Computed values

* monoclinic hafnium dioxide, S substituting for O, 3-fold Hf-coordinated O site, mean distance 2.08 Å, total magnetic moment 0 μB for q = +8 and 1 μB for q = +7: HISS (remark: it has rearranged away from the named sites; the same atoms are lower as another defect; one charge is never the lowest (negative U); an unsure charge correction; the carrier changes its orbital on the way; one vibration describes it poorly; from an extrapolated curve; such barriers missed their lab check, and real ones can be far lower) classical capture barrier from the configuration-coordinate curves (electron capture at charge +8) 0.00 eV